Computed values

LDA predicts that TiVCrN3 in P3m1 has an energy of formation of -1.4 eV per atom. r²SCAN gives V7Si in I4/mmm a lattice constant a of 4.218 Å, a lattice constant c of 11.83 Å, a density of 6.071 g/cm³ and a mean distance to the nearest neighbour of 2.558 Å. r²SCAN gives Y4SeTe2 in R-3m a bulk modulus of 61 GPa. GW (G0W0@r2SCAN) predicts that In2O3 in Cmcm has a theoretical smallest direct gap of 1.693 eV. Measurements on In2O3 (cubic, Ia-3) find a band gap of 2.8 eV (direct).